{"compound": "orthorhombic Ca3PbS4", "space_group": "No. 65", "method": "the Wannier-Mott model (on r2SCAN's masses and permittivity)", "remark": "by the Wannier-Mott model", "calculated excitonic binding energy entering the optical bandgap [eV]": 0.11}
{"compound": "K5LaBi4Te10", "space_group": "C2/m", "method": "the Wannier-Mott model (on r2SCAN's masses and permittivity)", "remark": "by the Wannier-Mott model", "calculated excitonic binding energy entering the optical bandgap [eV]": 0.05}
{"compound": "orthorhombic W2TeI2", "space_group": "No. 63", "method": "the Wannier-Mott model (on r2SCAN's masses and permittivity)", "remark": "by the Wannier-Mott model", "calculated excitonic binding energy entering the optical bandgap [eV]": 0.03}
{"compound": "rhombohedral C4H2BN", "space_group": "No. 160", "method": "the Wannier-Mott model (on r2SCAN's masses and permittivity)", "remark": "by the Wannier-Mott model", "calculated excitonic binding energy entering the optical bandgap [eV]": 0.20}
{"compound": "T2-MgAl2C2", "method": "the Wannier-Mott model (on r2SCAN's masses and permittivity)", "remark": "by the Wannier-Mott model", "calculated excitonic binding energy entering the optical bandgap [eV]": 0.07}
{"compound": "GeSiS3", "space_group": "P21/c", "method": "the Wannier-Mott model (on r2SCAN's masses and permittivity)", "remark": "by the Wannier-Mott model", "calculated excitonic binding energy entering the optical bandgap [eV]": 0.15}
{"compound": "AgSbO3", "space_group": "Pmma", "method": "the Wannier-Mott model (on r2SCAN's masses and permittivity)", "remark": "by the Wannier-Mott model", "calculated excitonic binding energy entering the optical bandgap [eV]": 0.14}
{"compound": "orthorhombic NaHoGe2Te4", "space_group": "No. 55", "method": "the Wannier-Mott model (on r2SCAN's masses and permittivity)", "remark": "by the Wannier-Mott model; 4f levels left out", "calculated excitonic binding energy entering the optical bandgap [eV]": 0.03}
{"compound": "tetragonal ZnGa2SiP4", "space_group": "No. 121", "method": "the Wannier-Mott model (on r2SCAN's masses and permittivity)", "remark": "by the Wannier-Mott model", "calculated excitonic binding energy entering the optical bandgap [eV]": 0.03}
{"compound": "tetragonal Ho2O2Te", "space_group": "No. 139", "method": "the Wannier-Mott model (on r2SCAN's masses and permittivity)", "remark": "by the Wannier-Mott model; 4f levels left out", "calculated excitonic binding energy entering the optical bandgap [eV]": 0.06}
{"compound": "zinc-blende BP", "space_group": "No. 216", "method": "the Wannier-Mott model (on r2SCAN's masses and permittivity)", "remark": "by the Wannier-Mott model", "calculated excitonic binding energy entering the optical bandgap [eV]": 0.03}
{"compound": "orthorhombic ordered Sn0.75Ge0.25Se", "space_group": "No. 26", "method": "the Wannier-Mott model (on r2SCAN's masses and permittivity)", "remark": "by the Wannier-Mott model", "calculated excitonic binding energy entering the optical bandgap [eV]": 0.01}